Li3Ga (space group Fm-3m), at a pressure of 3 GPa / r²SCAN / lowest optical phonon at the zone centre (negative if imaginary): 234.0 cm⁻¹
YAg4Zn2 (space group I4/mmm) / PBEsol / bulk modulus: 102 GPa